With the Boltzmann equation for a metal (on r2SCAN's electron-phonon coupling, with PBEsol's spin-orbit correction), we obtain for WP [P-6m2] (spin-orbit: if heavy) a phonon-limited electrical resistivity at 300 K (r2SCAN, including any spin-orbit correction) of 10.91 micro-ohm cm, an electrical resistivity due to phonon scattering at 300 K in the direction of highest conductivity (r²SCAN plus any spin-orbit coupling correction) of 7.95 micro-ohm cm, a ρ<sub>max</sub>/ρ<sub>min</sub> over directions (r2SCAN, SOC-corrected where applicable) of 1.68, a r2SCAN electron mean free path at 300 K, including any spin-orbit correction of 10.0 nm, a r2SCAN Drude scattering time τ of electrons at 300 K, including any SOC correction of 12.7 fs and an electrical resistivity of a square nanowire 8 nm wide at 300 K of 15.0 micro-ohm cm. Calculations on Lu<sub>5</sub>Zr<sub>3</sub>Co<sub>16</sub> [P-4m2] with r2SCAN yield a G of 42 GPa and a Young's modulus of 114 GPa. Calculations on Mg4Se3S [P63/mmc] with r2SCAN+rVV10 yield a volume of 23.5 A^3/atom. With r2SCAN+rVV10, we obtain for Hg3Cd3Zn2S8 [R3m] a G of 18 GPa and a Young's modulus of 50 GPa. With PBEsol, we obtain for Ta<sub>3</sub>V<sub>2</sub>SiC [Fd-3m] a G of 125 GPa and a Young's modulus of 320 GPa. Calculations on MgNb3N4 [P63/mmc] with a learned potential, on a structure that the potential relaxed and DFT didn't yield a MLIP-relaxed volume (no DFT relaxation) of 10.44 A^3/atom, an E<sub>f</sub> (MLIP energy and geometry, not DFT-relaxed) of -1.228 eV per atom and a machine-learned force field energy above the hull of competing phases (MLFF-optimised geometry, not optimised by DFT) of 69 meV/atom. With r2SCAN, we obtain for a Sc<sub>4</sub>TaN<sub>5</sub>(310) slab [I4/m] an electron work function of 2.12 eV. With r2SCAN, we obtain for a Sc<sub>8</sub>Hf<sub>3</sub>TaN<sub>12</sub>(10-11) slab [P6<sub>3</sub>/mmc] a γ<sub>surf</sub> of 3.32 J/m². Calculations on Pr<sub>4</sub>BiPdTe<sub>3</sub> [R3m] with r2SCAN+rVV10 yield a ratio of the second-largest to the largest principal plasma energy of 1, a flat-surface solar absorptance of 56 %, a daylight transmittance at a film thickness of 10 nm of 53 %, a LSPR quality factor −ε′/ε″ (λ = 633 nm) of 0.00, a spectral reflectance at 633 nm of 24 % and a reflectivity difference ΔR between polarisations at λ = 633 nm of 1 points. With r2SCAN+D4, we obtain for LaBiTe [P4/nmm] a mass density of 8.05 g cm⁻³, an energy relative to competing phases of -86 meV/atom and a density of states at the Fermi level of 0.13 per eV per atom. Calculations on PbPoO<sub>3</sub> [Pna2<sub>1</sub>] with r2SCAN+rVV10 yield a magnetization M of 0.00 μB/atom. With r2SCAN, we obtain for a Mg<sub>2</sub>Al<sub>3</sub>Si<sub>5</sub>(215) slab [P4/mmm] (remark: perhaps lowered by a distortion) a γ<sub>surf</sub> of 0.51 J/m². With r2SCAN, we obtain for a Ni<sub>3</sub>Cu<sub>2</sub>P<sub>8</sub>(100) slab [P-1] (NM calculation) a γ<sub>surf</sub> of 0.28 J/m². Calculations on Si3As4O12 [C2] with r2SCAN yield a pressure coefficient of the mean refractive index of 22.50 10⁻³ per GPa, a max. stress optical coefficient (SOC) of 31.61 per TPa, a maximum acousto-optic figure of merit M<sub>2</sub> for longitudinal waves of 38.57 10⁻¹⁵ s³/kg and a maximum Brillouin figure of merit n⁷p²/(ρv) of 714.1 10⁻⁹ m² s/kg. Calculations on tetragonal Mo2B [I4/mcm] with r2SCAN yield a G of 159 GPa and a Young's modulus of 406 GPa. Calculations on chalcopyrite BeGeAs<sub>2</sub> with strained cells' stresses (r2SCAN) yield a longitudinal modulus C<sub>L</sub> as entered in AMSET of 152 GPa.